According to optB88-vdW, the titanium vanadium molybdenum carbide Ti3VMoC5 (space group Cm) (remark: doubtful: it includes the strain energy of another functional's geometry) has an energy of mixing from Ti3V2C5 and Ti3Mo2C5 in the C2/m structure of -3.458 meV/atom. According to SOGGA, a neutral lanthanum interstitial (La_i) in CaLa3In12 intermetallic (space group P4/mmm) (32-atom cell) (remark: doubtful: a label or description may not fit the structure that was computed) has a density of states within about 0.4 eV of the Fermi level of 0.521 states/eV per atom. At the SevenNet-0 (machine-learned potential) level, the yttrium niobium nitride YNbN2 (space group Pnma) shows a shear modulus (Hill average) of 68.79 GPa, a Young's modulus (Hill average) of 182.2 GPa, a Poisson's ratio (Hill average) of 0.324, a longitudinal speed of sound in a polycrystal of 6.252 km/s, a transverse speed of sound in a polycrystal of 3.188 km/s and an elastic Debye temperature of 453.8 K. According to PBEsol+DMFT, the nickel indium antimonide Ni4InSb (space group Cmcm) has a largest lasting moment of a d shell in the paramagnet of 0.093 μB, a largest instantaneous moment of a d shell of 0.990 μB and a mass enhancement of the quasiparticles of 1.429.